Computed values

Calculations on trigonal Ti4In2BN (P-3m1, no. 164) with r2SCAN yield a permittivity at 633 nm (ε1) of 2.6 and a permittivity at 633 nm (ε2) of 19. Calculations on rhombohedral Mg3Ag4In (R-3m, no. 166) with r2SCAN yield a permittivity at 633 nm (ε1) of -7.4 and a permittivity at 633 nm (ε2) of 23.